Relaxed structures from a DFT study of Sn on Si's site at the Si core of the Lomer edge dislocation in SiC (F-43m)

They can include metastable forms and reference structures, such as a clean host or a free molecule. Learned potentials proposed many of the starting structures, and made any amorphous part.

The defect in the dipole's cell (C280Si279Sn, charge -2), relaxed in r2SCAN:
560
Lattice="15.3561 -15.482 -1.5404 15.3562 15.482 1.5401 0 0 12.3218" pbc="T T T"
Si 15.316 -13.821 0
C 13.917 -12.653 0.001
C 16.971 -12.727 0.001
Si 15.748 -9.397 0.001
Si 18.823 -9.438 0
Si 12.739 -9.321 0.001
Si 9.729 -9.209 0.001
C 14.276 -8.266 0.001
C 17.31 -8.303 0.001
C 20.416 -8.331 -0.011
C 8.187 -8.197 0.001
C 11.27 -8.209 0.001
Si 6.649 -5.164 0
Si 9.729 -5.164 0
Si 12.74 -5.072 0
Si 15.738 -4.988 0.001
Si 18.823 -4.947 0.001
Si 21.966 -4.883 0
Si 25.117 -4.882 -0.001
C 8.189 -4.182 0
C 5.178 -4.062 0
C 11.2 -4.062 0
C 14.169 -3.909 0.001
C 17.218 -3.86 0.001
C 20.341 -3.791 0.001
C 26.747 -3.788 0
C 23.543 -3.693 0
Si 7.04 -1.046 -0.005
Si 9.344 -1.045 -0.005
Si 4.174 -0.684 -0.005
Si 12.211 -0.684 -0.005
Si 1.125 -0.583 0
Si 15.257 -0.585 0
Si 18.357 -0.521 0.001
Si 28.732 -0.517 0
Si 21.549 -0.372 0.001
Si 25.534 -0.369 0
C 8.186 2.242 1.384
C 15.069 -14.906 1.541
Si 14.072 -11.565 1.541
Si 17.114 -11.63 1.542
C 18.731 -10.56 1.542
C 15.656 -10.49 1.542
C 12.675 -10.376 1.541
Si 8.188 -7.185 1.541
Si 11.275 -7.188 1.541
Si 14.29 -7.195 1.541
Si 17.326 -7.188 1.542
Si 20.43 -7.19 1.542
Si 23.543 -7.2 1.54
C 6.641 -6.178 1.541
C 9.735 -6.179 1.541
C 12.779 -6.12 1.541
C 15.788 -6.082 1.542
C 18.864 -6.071 1.542
C 21.988 -6.034 1.541
Si 8.19 -3.179 1.539
Si 5.251 -3.019 1.54
Si 11.13 -3.018 1.539
Si 14.047 -2.821 1.541
Si 17.1 -2.755 1.542
Si 20.256 -2.664 1.542
Si 26.829 -2.665 1.54
Si 23.539 -2.535 1.541
C 6.774 -2.054 1.538
C 9.606 -2.054 1.537
C 3.93 -1.762 1.54
C 12.451 -1.762 1.539
C 15.471 -1.672 1.541
C 18.566 -1.614 1.541
C 28.528 -1.61 1.54
C 21.776 -1.482 1.542
C 25.314 -1.48 1.541
Si 6.241 1.404 1.515
Si 10.144 1.403 1.514
Si 3.053 1.595 1.541
Si 13.327 1.595 1.539
Si 16.415 1.66 1.54
Si 19.433 1.756 1.541
Si 27.65 1.757 1.541
Si 22.252 2.082 1.541
Si 24.831 2.083 1.541
C 4.793 2.651 1.542
C 11.586 2.654 1.538
C 14.763 2.757 1.539
C 17.814 2.83 1.54
C 20.7 3.046 1.541
C 26.386 3.047 1.541
C 23.542 3.32 1.541
Si 6.594 5.978 1.528
Si 9.783 5.979 1.526
Si 12.909 6.043 1.537
Si 15.983 6.084 1.54
Si 18.991 6.16 1.541
Si 22 6.272 1.541
C 8.188 7.115 1.54
C 11.317 7.155 1.527
C 14.422 7.182 1.539
C 17.455 7.218 1.541
C 20.46 7.273 1.541
Si 18.995 10.408 1.541
Si 12.909 10.536 1.539
Si 15.997 10.493 1.54
C 14.517 11.625 1.54
C 17.567 11.575 1.541
Si 15.316 -13.821 3.081
C 13.917 -12.653 3.081
C 16.971 -12.727 3.081
Si 15.748 -9.397 3.081
Si 18.823 -9.438 3.084
Si 12.738 -9.321 3.081
Si 9.729 -9.209 3.081
C 14.276 -8.265 3.081
C 17.31 -8.303 3.083
C 20.416 -8.331 3.094
C 8.187 -8.197 3.081
C 11.27 -8.209 3.081
Si 6.65 -5.163 3.081
Si 9.729 -5.162 3.081
Si 12.74 -5.071 3.081
Si 15.737 -4.988 3.082
Si 18.823 -4.947 3.083
Si 21.966 -4.883 3.083
Si 25.118 -4.882 3.081
C 8.189 -4.18 3.081
C 5.179 -4.061 3.081
C 11.199 -4.061 3.081
C 14.168 -3.908 3.081
C 17.218 -3.859 3.082
C 20.341 -3.791 3.082
C 26.747 -3.788 3.081
C 23.543 -3.693 3.082
Si 7.043 -1.048 3.081
Si 9.34 -1.047 3.08
Si 4.181 -0.68 3.081
Si 12.203 -0.679 3.08
Si 1.127 -0.584 3.081
Si 15.255 -0.585 3.081
Si 18.357 -0.521 3.082
Si 28.732 -0.517 3.081
Si 21.549 -0.372 3.082
Si 25.534 -0.369 3.081
C 5.905 0.37 3.081
C 10.475 0.37 3.079
C 2.802 0.513 3.082
C 13.578 0.514 3.079
C 16.666 0.576 3.08
C 19.76 0.674 3.081
C 27.329 0.675 3.081
C 22.723 1.066 3.082
C 24.362 1.067 3.081
Sn 8.19 3.58 3.08
Si 4.874 3.775 3.082
Si 11.505 3.776 3.079
Si 14.619 3.851 3.08
Si 17.658 3.914 3.08
Si 20.607 4.096 3.082
Si 26.477 4.098 3.081
Si 23.542 4.284 3.081
C 6.444 4.9 3.081
C 9.933 4.903 3.08
C 13.002 4.925 3.079
C 16.076 4.994 3.08
C 19.055 5.107 3.081
C 22.013 5.268 3.081
C 25.072 5.268 3.081
Si 11.301 8.292 3.08
Si 14.406 8.293 3.08
Si 17.443 8.285 3.081
Si 20.457 8.293 3.081
C 9.744 9.45 3.08
C 12.868 9.415 3.08
C 15.945 9.402 3.081
C 18.954 9.363 3.081
Si 14.635 12.726 3.081
Si 17.69 12.66 3.081
C 16.268 13.812 3.081
C 15.068 -14.906 4.622
Si 14.076 -11.565 4.621
Si 17.127 -11.632 4.622
C 18.761 -10.562 4.622
C 15.666 -10.491 4.622
C 12.678 -10.376 4.621
Si 8.188 -7.185 4.621
Si 11.275 -7.188 4.621
Si 14.29 -7.195 4.622
Si 17.327 -7.188 4.624
Si 20.429 -7.189 4.628
Si 23.543 -7.201 4.622
C 6.64 -6.178 4.621
C 9.735 -6.179 4.621
C 12.779 -6.12 4.621
C 15.789 -6.083 4.622
C 18.864 -6.069 4.626
C 21.988 -6.035 4.623
Si 8.19 -3.179 4.622
Si 5.251 -3.019 4.622
Si 11.13 -3.018 4.622
Si 14.047 -2.821 4.622
Si 17.1 -2.755 4.623
Si 20.256 -2.664 4.623
Si 26.829 -2.665 4.621
Si 23.539 -2.535 4.622
C 6.774 -2.054 4.623
C 9.606 -2.054 4.623
C 3.93 -1.762 4.622
C 12.451 -1.762 4.622
C 15.471 -1.672 4.621
C 18.566 -1.614 4.622
C 28.528 -1.61 4.621
C 21.776 -1.482 4.622
C 25.314 -1.479 4.621
Si 6.241 1.404 4.647
Si 10.143 1.403 4.645
Si 3.053 1.595 4.622
Si 13.327 1.595 4.62
Si 16.415 1.661 4.621
Si 19.433 1.756 4.622
Si 27.65 1.757 4.621
Si 22.252 2.082 4.622
Si 24.831 2.083 4.621
C 4.793 2.651 4.622
C 11.586 2.654 4.618
C 14.763 2.757 4.619
C 17.814 2.83 4.62
C 20.7 3.046 4.622
C 26.386 3.047 4.621
C 23.542 3.32 4.622
Si 6.594 5.978 4.634
Si 9.783 5.979 4.633
Si 12.909 6.043 4.621
Si 15.983 6.084 4.62
Si 18.991 6.16 4.621
Si 22.001 6.272 4.622
C 8.189 7.115 4.621
C 11.317 7.154 4.632
C 14.422 7.182 4.621
C 17.455 7.218 4.621
C 20.46 7.273 4.622
Si 18.996 10.409 4.621
Si 12.909 10.536 4.622
Si 15.998 10.493 4.621
C 14.517 11.625 4.621
C 17.567 11.575 4.621
C 8.188 2.242 4.777
Si 15.316 -13.82 6.161
C 13.918 -12.652 6.162
C 16.971 -12.726 6.162
Si 15.752 -9.397 6.162
Si 18.833 -9.443 6.162
Si 12.74 -9.321 6.161
Si 9.729 -9.209 6.161
C 20.434 -8.353 6.161
C 14.279 -8.266 6.161
C 17.317 -8.306 6.162
C 8.187 -8.197 6.161
C 11.271 -8.21 6.161
Si 6.649 -5.165 6.162
Si 9.729 -5.164 6.162
Si 12.741 -5.072 6.162
Si 15.738 -4.989 6.163
Si 18.823 -4.947 6.165
Si 21.967 -4.884 6.163
Si 25.117 -4.882 6.162
C 8.189 -4.182 6.162
C 5.178 -4.062 6.162
C 11.2 -4.062 6.162
C 14.169 -3.909 6.162
C 17.218 -3.859 6.163
C 20.342 -3.791 6.163
C 26.747 -3.788 6.162
C 23.543 -3.692 6.163
Si 7.039 -1.046 6.166
Si 9.343 -1.045 6.165
Si 4.174 -0.684 6.167
Si 12.21 -0.683 6.166
Si 1.125 -0.583 6.162
Si 15.256 -0.585 6.161
Si 18.357 -0.521 6.162
Si 28.732 -0.517 6.161
Si 21.549 -0.372 6.162
Si 25.534 -0.369 6.162
C 5.88 0.355 6.176
C 10.501 0.355 6.173
C 2.798 0.512 6.163
C 13.582 0.513 6.16
C 16.667 0.576 6.161
C 19.76 0.674 6.161
C 27.328 0.675 6.162
C 22.724 1.067 6.162
C 24.362 1.068 6.162
Si 8.19 3.549 6.196
Si 4.911 3.761 6.162
Si 11.467 3.761 6.159
Si 14.606 3.849 6.16
Si 17.653 3.914 6.161
Si 20.605 4.096 6.162
Si 26.478 4.098 6.161
Si 23.541 4.285 6.162
C 6.597 4.777 6.157
C 9.777 4.777 6.156
C 12.97 4.922 6.159
C 16.065 4.994 6.16
C 19.051 5.106 6.162
C 22.011 5.268 6.162
C 25.073 5.268 6.161
Si 11.302 8.293 6.167
Si 14.405 8.293 6.162
Si 17.442 8.285 6.162
Si 20.457 8.293 6.162
C 9.744 9.45 6.163
C 12.868 9.416 6.164
C 15.944 9.402 6.162
C 18.953 9.363 6.162
Si 14.635 12.726 6.162
Si 17.69 12.66 6.161
C 16.268 13.812 6.162
C 15.068 -14.905 7.702
Si 14.077 -11.565 7.702
Si 17.127 -11.631 7.702
C 18.762 -10.562 7.703
C 15.666 -10.49 7.702
C 12.678 -10.376 7.702
Si 8.188 -7.186 7.702
Si 11.276 -7.189 7.701
Si 14.292 -7.196 7.702
Si 17.33 -7.191 7.703
Si 20.438 -7.201 7.703
Si 23.543 -7.205 7.701
C 6.64 -6.18 7.701
C 9.736 -6.18 7.701
C 12.78 -6.121 7.701
C 15.791 -6.084 7.702
C 18.87 -6.076 7.703
C 21.99 -6.037 7.702
Si 8.19 -3.181 7.703
Si 5.25 -3.021 7.703
Si 11.131 -3.019 7.702
Si 14.049 -2.823 7.703
Si 17.1 -2.754 7.703
Si 20.256 -2.663 7.703
Si 26.829 -2.664 7.701
Si 23.539 -2.534 7.702
C 6.773 -2.058 7.704
C 9.606 -2.057 7.704
C 3.927 -1.766 7.704
C 12.454 -1.766 7.703
C 15.471 -1.672 7.702
C 18.567 -1.613 7.703
C 28.527 -1.61 7.701
C 21.776 -1.481 7.703
C 25.314 -1.479 7.702
Si 6.232 1.429 7.708
Si 10.154 1.426 7.706
Si 3.05 1.597 7.702
Si 13.33 1.596 7.7
Si 16.415 1.661 7.701
Si 19.433 1.757 7.702
Si 27.65 1.758 7.702
Si 22.252 2.082 7.702
Si 24.831 2.083 7.702
C 8.185 2.404 7.729
C 4.78 2.652 7.703
C 11.598 2.654 7.7
C 14.763 2.758 7.7
C 17.814 2.83 7.701
C 20.7 3.047 7.702
C 26.386 3.047 7.702
C 23.542 3.321 7.702
Si 6.625 5.943 7.701
Si 9.751 5.942 7.7
Si 12.899 6.039 7.7
Si 15.978 6.083 7.7
Si 18.989 6.16 7.702
Si 22 6.272 7.702
C 8.188 7.109 7.701
C 11.298 7.131 7.7
C 14.415 7.179 7.7
C 17.452 7.217 7.701
C 20.459 7.273 7.702
Si 18.995 10.408 7.702
Si 12.908 10.536 7.703
Si 15.997 10.493 7.702
C 14.517 11.625 7.703
C 17.566 11.575 7.702
Si 15.316 -13.82 9.242
C 13.918 -12.652 9.242
C 16.971 -12.726 9.242
Si 15.752 -9.397 9.243
Si 18.833 -9.442 9.243
Si 12.74 -9.321 9.242
Si 9.729 -9.209 9.242
C 20.434 -8.353 9.243
C 14.279 -8.267 9.242
C 17.317 -8.306 9.243
C 8.187 -8.197 9.242
C 11.272 -8.21 9.242
Si 6.649 -5.166 9.242
Si 9.73 -5.165 9.242
Si 12.741 -5.073 9.242
Si 15.739 -4.989 9.242
Si 18.824 -4.947 9.241
Si 21.967 -4.884 9.242
Si 25.117 -4.882 9.24
C 8.189 -4.185 9.242
C 5.177 -4.064 9.242
C 11.2 -4.064 9.241
C 14.17 -3.911 9.242
C 17.218 -3.86 9.241
C 20.342 -3.791 9.242
C 26.747 -3.788 9.24
C 23.543 -3.692 9.241
Si 7.04 -1.044 9.242
Si 9.342 -1.043 9.241
Si 4.176 -0.682 9.242
Si 12.209 -0.682 9.241
Si 1.125 -0.583 9.242
Si 15.256 -0.585 9.242
Si 18.357 -0.52 9.243
Si 28.732 -0.517 9.242
Si 21.549 -0.372 9.243
Si 25.534 -0.369 9.242
C 5.893 0.367 9.242
C 10.488 0.367 9.24
C 2.799 0.513 9.243
C 13.582 0.513 9.24
C 16.667 0.576 9.241
C 19.76 0.674 9.242
C 27.328 0.675 9.242
C 22.723 1.067 9.243
C 24.362 1.068 9.242
Si 8.188 3.579 9.241
Si 4.911 3.762 9.243
Si 11.468 3.762 9.24
Si 14.605 3.85 9.24
Si 17.652 3.915 9.241
Si 20.605 4.096 9.243
Si 26.479 4.098 9.242
Si 23.541 4.285 9.242
C 6.596 4.782 9.242
C 9.778 4.782 9.24
C 12.969 4.922 9.24
C 16.064 4.994 9.241
C 19.051 5.107 9.242
C 22.011 5.268 9.242
C 25.073 5.268 9.242
Si 11.292 8.281 9.241
Si 14.401 8.29 9.241
Si 17.44 8.284 9.242
Si 20.456 8.292 9.242
C 9.742 9.447 9.241
C 12.862 9.41 9.241
C 15.941 9.4 9.241
C 18.952 9.362 9.242
Si 14.635 12.726 9.242
Si 17.688 12.658 9.243
C 16.267 13.812 9.242
C 15.068 -14.906 10.782
Si 14.076 -11.565 10.783
Si 17.127 -11.632 10.783
C 18.761 -10.562 10.784
C 15.666 -10.491 10.783
C 12.678 -10.376 10.782
Si 8.188 -7.185 10.782
Si 11.275 -7.188 10.782
Si 14.291 -7.196 10.782
Si 17.327 -7.189 10.782
Si 20.429 -7.189 10.777
Si 23.543 -7.201 10.78
C 6.64 -6.18 10.782
C 9.736 -6.18 10.782
C 12.78 -6.121 10.782
C 15.789 -6.083 10.782
C 18.864 -6.069 10.78
C 21.988 -6.035 10.781
Si 8.19 -3.181 10.78
Si 5.25 -3.021 10.781
Si 11.131 -3.02 10.78
Si 14.049 -2.823 10.781
Si 17.1 -2.755 10.783
Si 20.256 -2.664 10.783
Si 26.829 -2.665 10.781
Si 23.539 -2.535 10.782
C 6.773 -2.058 10.779
C 9.606 -2.057 10.779
C 3.927 -1.766 10.78
C 12.455 -1.766 10.779
C 15.472 -1.672 10.782
C 18.567 -1.614 10.783
C 28.527 -1.61 10.782
C 21.776 -1.482 10.783
C 25.314 -1.479 10.782
Si 6.232 1.428 10.776
Si 10.153 1.426 10.775
Si 3.05 1.597 10.783
Si 13.33 1.596 10.781
Si 16.415 1.661 10.782
Si 19.433 1.757 10.782
Si 27.65 1.758 10.782
Si 22.252 2.082 10.783
Si 24.831 2.083 10.782
C 8.187 2.404 10.754
C 4.78 2.652 10.783
C 11.599 2.654 10.779
C 14.763 2.758 10.78
C 17.814 2.83 10.781
C 20.7 3.047 10.783
C 26.386 3.047 10.782
C 23.542 3.321 10.783
Si 6.625 5.943 10.783
Si 9.751 5.942 10.782
Si 12.899 6.038 10.78
Si 15.978 6.083 10.781
Si 18.989 6.16 10.782
Si 22 6.272 10.782
C 8.188 7.109 10.782
C 11.298 7.131 10.781
C 14.415 7.179 10.781
C 17.452 7.217 10.782
C 20.458 7.273 10.782
Si 18.994 10.407 10.782
Si 12.908 10.536 10.779
Si 15.996 10.492 10.781
C 14.516 11.625 10.781
C 17.565 11.573 10.782
C 5.88 0.355 12.309
C 10.502 0.355 12.307
C 2.798 0.512 12.323
C 13.583 0.513 12.32
C 16.668 0.576 12.321
C 19.76 0.673 12.322
C 27.328 0.675 12.323
C 22.723 1.067 12.323
C 24.362 1.068 12.322
Si 8.189 3.549 12.287
Si 4.911 3.761 12.324
Si 11.467 3.761 12.321
Si 14.606 3.849 12.321
Si 17.653 3.914 12.322
Si 20.605 4.096 12.323
Si 26.479 4.098 12.322
Si 23.541 4.285 12.323
C 6.597 4.777 12.327
C 9.777 4.777 12.326
C 12.97 4.922 12.321
C 16.065 4.994 12.321
C 19.051 5.106 12.323
C 22.011 5.268 12.323
C 25.073 5.268 12.322
Si 11.302 8.293 12.315
Si 14.405 8.292 12.32
Si 17.441 8.285 12.322
Si 20.457 8.293 12.323
C 9.744 9.45 12.32
C 12.868 9.416 12.317
C 15.943 9.401 12.322
C 18.953 9.362 12.322
Si 14.634 12.725 12.321
Si 17.688 12.658 12.321
C 16.267 13.812 12.322
